First-principles data

DFT-r2SCAN predicts that ZnFe₂Ti₃ (P4/mmm) has a volume of 13.5 Å³/atom.